First-principles data

## Mg2AgAlSe4 (#121)
r²SCAN results
energy of formation: -1.11 eV/atom

## RbNa5As2 (#71)
PBEsol results
bulk modulus: 15 GPa

## CaTaNO2 (#140)
LAK results
energy of formation: -2.68 eV/atom

## SnSb (Pmna)
HSE06 results
calculated band gap: 0.00 eV
lab value: SnSb (phase not stated): band gap 0 eV (a metal, no gap)